Calculated properties

a-Al2O3 with F (reconstructed), one impact of a neutral 15 eV Ar atom, normal incidence, aim point 0.1 Å from the highest-lying Al, line–atom distances 0.84 Å (F, 1.3 Å above top) and 0.10 Å (Al, at top), 0 K slab, at the peak of the force on the projectile by RPBE on r²SCAN geometries (remark: not checked against measurements; one trajectory, not a mean; a learned potential made the glass) -> potential energy change ΔE_pot from the resting slab and far-off projectile 4.50 eV
ferroelectric Pca2_1 Hf0.5Zr0.5O2(001) film sandwiched between Ta-terminated TaN(111) electrodes under short-circuit conditions, 8 cation planes thick, ordered alloy, rock-salt TaN strained to fit the film, abrupt single-domain model, polarization counted from cubic fluorite, with 1 O added for each outermost cation at its top interface, polarized toward the top interface by RPBE on r²SCAN+rVV10 geometries (remark: not checked against measurements; an electrode reconstructed) -> through-thickness electric field in the film (positive along P, negative against it) -1.5 MV/cm
aqueous In(OH)2(H2O)-OIn(OH)2(H2O) + F⁻ reaction (In–O cleavage, In2O3 cluster model), 3 additional explicit H₂O, etchant at 1 mol L⁻¹, path starting with binding of the new group at the metal center by r²SCAN-D4/SMD//B3LYP-D4 (remark: this method missed its lab check; the change with temperature is unreliable; the metal has fewer neighbors than in many solids, so may react far more easily than its film; the metal may hold too few waters; ωB97M-V's barriers on metals are below measured ones; forms with a further bridge, which can be much lower, were left out) -> common logarithm of the transition-state theory (TST) rate per bond per second in 1 molar etchant at 80 °C 7.5
aqueous-phase scission of the indium–oxygen bond in In(OH)F(H2O)-OIn(OH)2(H2O) (a molecular model for In2O3) by HCl, 3 extra explicit H2O, [preassociated etchant] = 1 M, via initial coordination of the entering group to the metal by LC-ωPBE-D3(BJ)/SMD//B3LYP-D4 (remark: this method missed its lab check; the change with temperature is unreliable; the metal has fewer neighbors than in many solids, so may react far more easily than its film; the metal may hold too few waters; ωB97M-V's barriers on metals are below measured ones; forms with a further bridge, which can be much lower, were left out) -> log10 k (Eyring, per bond, k in s⁻¹, 80 °C, 1 M preassociated etchant) 7.3
addition CrO2Cl2(g) + NH3(g) → Cr(NH2O)(OH)Cl2(g) by transition-state theory with Eckart tunneling on PBE0-D3(BJ)//ωB97X-D3(BJ) (remark: not checked against measurements; spin-contaminated; part of the path wasn't followed, so the barrier may be higher; one step's saddle wasn't found in DFT; needs a change of spin, so may be far slower; may be far slower at low pressure) -> singlet-channel log₁₀[k_∞(100 °C)/(cm³ molecule⁻¹ s⁻¹)] -23.4, singlet-channel log₁₀[k_∞(200 °C)/(cm³ molecule⁻¹ s⁻¹)] -21.3, singlet-channel log₁₀[k_∞(300 °C)/(cm³ molecule⁻¹ s⁻¹)] -19.8, singlet-channel log₁₀[k_∞(400 °C)/(cm³ molecule⁻¹ s⁻¹)] -18.7
H at an O vacancy near the interface of HfO2/SiO2 on Si(001) (structural model 2), depth 2.6 Å into a-SiO2 above interface 1, the upper Si(001) face by r2SCAN meta-GGA (remark: one site in one model; not checked against measurements) -> H binding energy (positive if bound) relative to interstitial H 2.7 Å into amorphous SiO2, Fermi level at the VBM of Si 0.13 eV, H dissociation energy to an interstitial site 2.7 Å into a-SiO2, E_F at the silicon midgap (positive if bound) 0.49 eV, E_bind(H) referenced to H interstitial 2.7 Å deep in a-SiO2, E_F = E_C of Si, positive for binding 0.15 eV
HfZrO4 (Pc), Ta on Hf's site next to interstitial H, net spin 0 μB at charge 0 and 1 μB at charge -1, in a metastable form at charge -1 by r2SCAN meta-GGA (remark: from an extrapolated curve; such values missed their lab check) -> Franck–Condon shift d_FC in charge state -1, from the geometry of charge state 0 0.68 eV, Huang–Rhys S of the final charge state -1 after a vertical transition at the geometry of charge state 0 13
amorphous indium gallium zinc oxide with an atomic ratio of In:Ga:Zn = 1:4:1, Ga atom (bonded to 4 O; 3.98 Å from the defect) at interstitial H (charge +1; as a hydroxyl; nearest metals Zn at 2.5 Å, Ga at 2.5 Å, Ga at 2.6 Å, Zn at 2.6 Å and Ga at 2.7 Å) by LAK on r²SCAN geometries (remark: such values missed their lab check; a learned potential made the glass) -> ⁷¹Ga quadrupole coupling C_Q (eQV_zz/h) 12.3 MHz
Cl solute atom at the [1-10]-axis Σ11 symmetric tilt CSL boundary on the (113) plane of fcc Au, one solute per 0.71 nm² of boundary area by RPBE (remark: the same calculation in r2SCAN missed its lab check) -> E_seg at the most favorable segregation site, relative to a substitutional site in bulk Au (negative if bound) -0.34 eV
rupture of the Si–N linkage upon HF2⁻ attack on Si(NH2)2(OH)–NHSiH3 (a molecular model of silicon nitride) in aqueous media, no further explicit waters, etchant at 1 mol/L, associative path by PBE0-D3(BJ)/SMD//B3LYP-D4 (remark: this method missed its lab check; in ωB97M-V/SMD it lies below a neighboring minimum, so is no barrier from that side; with so few waters the separated reactants lie too high, so the etchant seems too reactive) -> Gibbs energy ΔG of the Si–N bond-breaking transition state TS3 at 25 °C referenced to infinitely separated reactants 22.2 kJ/mol
unsupported 6-cation-layer (100) slab cleaved from ferroelectric o-ZrO2 (Pca21), polar axis along c, 1×2 cell, no passivation, 1 Zr replaced by La and 1 O replaced by F per 51 Å² cell, dopants in the first cation layer by r²SCAN+rVV10 (remark: not checked against measurements; the doped film is only metastable) -> mean doping-induced bond-vector change in cation layer 1 from the dopant-side face 0.31 Å, mean doping-induced bond-vector change in cation layer 2 from the dopant-side face 0.11 Å, mean doping-induced bond-vector change in cation layer 3 from the dopant-side face 0.03 Å, mean doping-induced bond-vector change in cation layer 4 from the dopant-side face 0.01 Å, mean doping-induced bond-vector change in cation layer 5 from the dopant-side face 0.01 Å, mean doping-induced bond-vector change in cation layer 6 from the dopant-side face 0.00 Å
gas-phase reaction SiF(CH3)3 + HF → SiF2(CH3)2 + CH4 by r²SCAN-D4//ωB97X-D3(BJ) -> enthalpy change from reactants to products at 298 K -162.9 kJ/mol
the first transition state in the aqueous cleavage of the Si-N bond of Si(NH2)2(OH)-NHSiH3 (a cluster model of silicon nitride) by HF, no further explicit waters, etchant at 1 mol/L, associative path; at this point: Si-F forms by B3LYP-D4/C-PCM -> internuclear distance of the scissile Si–N bond to the leaving group 1.719 Å, abs(ν_imag) 182 cm^-1, Si-F distance (forming bond) 2.394 Å, bond angle between the attacking and departing groups 173 degrees
polar orthorhombic (Pca21) Hf0.5Zr0.5O2 with Eu on 12.5% of the cation sites and compensating vacancies on 3.12% of the O sites, relaxed lattice parameters and positions (zero stress), one Hf14Zr14Eu4O62 SQS, no configurational averaging by r2SCAN meta-GGA (remark: not checked against measurements) -> a-axis length 5.290 Å, b lattice parameter 5.102 Å, lattice constant c 5.154 Å
amorphous indium gallium zinc oxide with an atomic ratio of In:Ga:Zn = 2:3:1, Ga atom (bonded to 4 O at 1.80 to 1.90 Å), undefected host, quenched structure no. 6 by HSE06 on r²SCAN geometries (remark: such values missed their lab check; a learned potential made the glass) -> ⁷¹Ga quadrupole coupling C_Q (eQV_zz/h) 28.5 MHz
monoclinic (P21/c) ZrO2 with Tb on 18.8% of the cation sites and compensating vacancies on 4.69% of the O sites, stress-free, one quasi-random Zr26Tb6O61 cell by HSE06 on r²SCAN+rVV10 geometries (remark: not checked against measurements; 4f levels left out) -> computed E_gap (counting any defect levels) 5.2 eV